{"compound": "Sn2AuCuMg2", "space_group": "P-4m2", "method": "PET-MAD-S 1.6 (machine-learned potential)", "energy of mixing from MgCuSn and MgAuSn in the F-43m structure [meV/atom]": 2.010}